First-principles data

[r2SCAN+rVV10] ScTe (100) in Fm-3m: WF = 3.53 eV
[r²SCAN] Fe3GaSi2 in P6/mmm, (10-10) surface: WF = 4.44 eV
[GGA-PBEsol] Ga2Hf6Y4N5 (101) in C2/m: WF = 3.43 eV
[r²SCAN] HgPd2Zr6 (001) in I4/mmm: WF = 3.96 eV
[r²SCAN] Al2AuRu (110) in P4/mmm: WF = 4.79 eV
[r²SCAN] Al4CuTi5 (120) in P4/m: WF = 3.91 eV
[r²SCAN] Sn3Pb5La2 (010) in Cmmm: WF = 3.93 eV
[r²SCAN] Mn2C (110) in Pbcn: WF = 3.47 eV
[r2SCAN+rVV10] Ge2Te3 (0001) in P-31m: WF = 5.07 eV
[r²SCAN] WY4N4 (001) in P4/nmm: WF = 2.44 eV
[GGA-PBEsol] Ni2AcB2 (001) in I4/mmm, without spin polarization: WF = 2.12 eV
[r²SCAN] Nb2C (01-13) in P-3m1: WF = 3.84 eV
[r²SCAN] Al2CuLi6 (11-23) in R-3m: WF = 3.14 eV
[r²SCAN] IrZr (151) in Cmcm: WF = 3.98 eV
[r2SCAN+rVV10] CuIrTe4 in P2/m, (10-1) surface: WF = 5.14 eV
[r²SCAN] Re2Ta3C (210) in P4132: WF = 3.96 eV
[r²SCAN] Sn4InTe2 (0001) in R-3m: WF = 5.15 eV
[r²SCAN] Zr4HfMgN6 (010) in C2/m: WF = 2.03 eV
[r²SCAN] Pt3W (100) in Pmmn: WF = 5.37 eV
[r²SCAN] Ir3ZrHf2Li3Si3 (11-20) in P3m1: WF = 3.22 eV
[r²SCAN] TiFeSi2 in Pbam, (121) surface: WF = 4.48 eV
[r²SCAN] Ti3BO (101) in Pnma: WF = 3.44 eV
[r²SCAN] AlFeMnW (110) in F-43m, without spin polarization: WF = 4.84 eV
[r2SCAN+rVV10] RaPt2 in P6/mmm, (0001) surface: WF = 1.71 eV